HISS+SOC gives ZnGaBi(110) (#216) (4.6 Å film) (remark: doubtful) a work function of 4.16 eV. PBEsol+SOC predicts that a Ge substitutional on Li (Ge_Li) (site 1 of 3) in Li₇TaO₆ (#146) (1 in 14) has a net spin moment of the cell of 0.974 μB, a largest spin moment on one atom of 0.587 μB and a largest orbital moment on one atom, in size of 0.460 μB. PET-MAD-S 1.6 (machine-learned potential) gives a neutral vacant Se site (Va_Se) (next to 2 Ti and 1 Zr) in ZrTiSe₄ (#12) (36-atom cell, from the pure elements) (remark: doubtful: it includes the strain energy of another functional's geometry) a formation energy of 1.71 eV. DFT-r2SCAN predicts that C substituting for N (site 3 of 4) in Hf7ZrN8 (P-1) (1 in 16) has a substitution energy of 1.03 eV. DFT-HSE06 gives a slab cut parallel to the (101̄0) plane of Ca₆AuSb₂ (about 14 Å thick (on the ordered crystal's own axes)) (remark: doubtful: this k-mesh is coarse for a metal) a work function of 2.68 eV. r2SCAN+SOC predicts that Sr substituting for La in LaYO3 (P-6m2) (1 in 6) has a substitution energy of 3.49 eV. When undoped ZnSiP2 (I-42d) is measured, the band gap is 2.14 eV (124 K, pseudodirect or indirect, weak, E perpendicular to c, possibly defect-related, absorption). DFT-HSE06 gives a Rh substitutional on Si (Rh_Si) in chalcopyrite ZnSiP₂ (25% Rh) (remark: doubtful) a calculated widest gap near the Fermi level of 0.228 eV. DFT-HSE06 gives Pb₂CdSSe₂ (#44) a calculated band gap of 0.90 eV. PET-OMat-S+D3(BJ) (machine-learned potential) gives H4MnSOCl2 (C2) a highest zone-centre vibration of the computed cell of 3647 cm⁻¹. MGGAC predicts that TiRuBi₂O₈ (#38) has a density of states within about 0.4 eV of the Fermi level of 0.373 states/eV per atom. DFT-r2SCAN predicts that Pt substituting for Ni in a sheet of NiS2 (1 in 8) has a lattice constant a of 5.211 Å, a lattice constant b of 5.327 Å, a height between the outermost atoms of 1.378 Å, a mean distance from the doped site to its 4 nearest neighbours of 2.289 Å and a change in area per atom of 1.225 %. DFT-PBEsol gives Fe3Co5 (P3m1) a formation energy of 0.05 eV/atom. DFT-PBEsol predicts that CrRu (#221) has a density of states within about 0.4 eV of the Fermi level of 1.446 states/eV per atom, a spin polarisation near the Fermi level of 58.90 % and a largest spin moment on one atom of 1.696 μB. DFT-PBEsol predicts that Ti₄CrPd₃(110) (#123) (10.3 Å film) has a work function of 4.29 eV. N12 gives the (11-20) surface of Pd2AgCuIn (R3m) (7.2 Å film) (remark: doubtful: it includes the strain energy of another functional's geometry) a surface energy of 0.99 J/m2. DFT-HSE06 predicts that MgSc₂Ni(110) (#123) (9.0 Å film) has a density of states within about 0.2 eV of the Fermi level of 0.684 states/eV per atom.